First-principles data

When adsorption structure of O2 on bare, non-hydroxylated m-HfO2(-111) (undissociated, 0.76 molecules/nm²) is calculated with r2SCAN+rVV10, the shortest O_ads–Hf_surf bond distance is 2.58 angstrom and the largest O-O bond length change upon adsorption is 0.002 angstrom.